Calculated properties

We ran r2SCAN+rVV10 on wurtzite ZnO with uncompensated vacancies on 2.08% of the O sites (stress-free, Zn48O47 cell) and found that its effective coordination number around Zn is 3.9, its d<sub>mean</sub>(Zn), bond length is 1.967 Å, its effective coordination number around O is 4.0 and its d<sub>mean</sub>(O), bond length is 1.967 Å.